Calculated properties

| formula | symmetry | case | theory | remark | result |
|---|---|---|---|---|---|
| ferroelectric lithium tantalate | R3c, rhombohedral | iron interstitial | HSE06 | - | shortest Fe–O bond length, q = +6 1.84 angstrom; shortest Fe–O bond length, q = 0 2.07 angstrom |
| rhombohedral LN | R3c, rhombohedral | iron interstitial | DD-RSH-CAM | the guest may have taken a host atom's site; this charge state isn't settled | shortest Fe–O bond length, q = +4 1.96 angstrom; shortest Fe–O bond length, q = +3 1.98 angstrom; shortest Fe–O bond length, q = +2 2.06 angstrom; shortest Fe–O bond length, q = +1 2.03 angstrom; shortest Fe–O bond length, q = 0 2.04 angstrom |
| ceria (cerium(IV) oxide) | Fm-3m, cubic | iron interstitial | r2SCAN | - | shortest Fe–O bond length, q = +5 1.83 angstrom; shortest Fe–O bond length, q = +3 1.94 angstrom; shortest Fe–O bond length, q = +1 2.28 angstrom |
| polar orthorhombic zirconium oxide | - | iron interstitial | r2SCAN | this charge state isn't settled | shortest Fe–O bond length, q = +2 1.91 angstrom; shortest Fe–O bond length, q = 0 1.90 angstrom |
| B-niobia | - | iron-on-niobium substitution | HSE06 | this charge state isn't settled | shortest Fe–O bond length, q = +7 1.79 angstrom; off-center displacement of Fe (charge state +7) 1.37 angstrom; shortest Fe–O bond length, q = +5 1.80 angstrom; off-center displacement of Fe (charge state +5) 1.02 angstrom; shortest Fe–O bond length, q = -2 1.88 angstrom; off-center displacement of Fe (charge state -2) 0.06 angstrom |